Simulation summary

tetragonal TiAl3N4 (100) surface [I4/mmm], film thickness 10.3 Å by TM => work function 2.16 eV
Zr6InC [R-3], (11-20) surface, 8.5 Å film by r2SCAN+SOC => work function 3.45 eV
tetragonal TiTa4Mo5 (110) surface [P4/mmm], film thickness 6.8 Å by HISS => work function 4.87 eV
hexagonal WRu5 (10-10) surface [P-62m], film thickness 4.1 Å by DFT-HSE06 => work function 4.36 eV
hexagonal ordered CaMg1.5Zn0.5 (10-10) surface [P6_3/mmc], film thickness 5.3 Å by DFT-HSE06 => work function 3.07 eV
tetragonal YIr4Ga6 (001) surface [I-42m], film thickness 9.2 Å by r2SCAN+SOC => work function 4.69 eV
Y3ScAg2 [P4/mmm], (101) surface, 17.0 Å film by DFT-r2SCAN => work function 3.41 eV
tetragonal La3Zn2 (101) surface [I4/mmm], film thickness 7.3 Å by r2SCAN+rVV10 => work function 3.09 eV